First-principles data

formula & symmetry & system & functional & remark & result \\
\hline
alpha-quartz SiO2 & P3221 & Re on Si's site, in its lowest form at each charge & DD-r²SCAN & not checked against measurements & relaxation volume (charge +1, Fermi level at the valence band top) 5.3 Å³; relaxation volume (charge +1, Fermi level at the conduction band bottom) 26.0 Å³ \\
gaseous Hf(MeCp)2(OMe) & - & name: methoxobis(methylcyclopentadienyl)hafnium & ωB97X-D3(BJ) & - & highest Hirshfeld spin population on one methylcyclopentadienyl ligand 0.14; Hirshfeld spin population on the methoxo ligand 0.01 \\
CH$_3$CHCH(ads) → CH$_3$CCH(ads) + H(ads) on IrAl(110) with mixed Al/Ir termination & - & - & RPBE//rev-vdW-DF2 & - & activation barrier from the adsorbed reactant 0.55 eV \\
(110) facet of CoAl, Al/Co-terminated, with adsorbed AlF & - & in-plane cell area 0.91 nm² & rev-vdW-DF2 & - & work function (9.9 per nm²) 4.73 eV; mean Bader charge per adsorbate (9.9 per nm²) 0.53 e; work function (11.0 per nm²) 4.77 eV; mean Bader charge per adsorbate (11.0 per nm²) 0.59 e; work function (12.1 per nm²) 4.89 eV; work function (13.2 per nm²) 4.57 eV \\
D022 Al3Nb(112) / 7.3 O atoms per nm² / D022 Al3Nb(112) junction & - & bottom-to-top order, close-packed directions parallel, both leads aligned & RPBE & the same calculation in r2SCAN missed its lab check; an idealized interface & work of separation (at the weakest cut) 1.34 J/m² \\
hydroxylated α-Al2O3(0001), with 15.3 bridging OH per nm² & - & band of the bend of CH bonded to two C (mixed with the bend of OH bonded to two Al and Hf; the 5th highest in wavenumber of 7 such; one mode per cell) at the reacting site after the step O-H* + Hf(MeCp)2Me(OMe) → O-Hf(MeCp)2(OMe)* + CH4, 1.4 nm² cell & r²SCAN+rVV10 & the product may have lower forms & share of the named motion in the band 59 % \\
Ru(0001) (clean surface) & - & reaction MoO2Cl2 → MoOCl2* + O* at a full inhibitor layer of bis(dimethylamino)dimethylsilane (bound by SiMe2(NMe2)2 → SiC6H17N2* + ½ H2; 1.9 per nm²), A = 1.57 nm² per cell & r²SCAN+rVV10 & not checked against measurements; the inhibitors move aside, over an unknown barrier; the top may be a constrained point on the way into the layer & transition-state energy (relative to the separated reactants) -0.92 eV; shift of the transition-state energy by the inhibitor (inhibited less uninhibited surface, each at its best site) 2.14 eV \\
gas-phase dissociation ScMe3 → ScMe2 + CH3 & - & - & PBE0-D3(BJ)//ωB97X-D3(BJ) & not checked against measurements & bond dissociation energy at 0 K 2.79 eV \\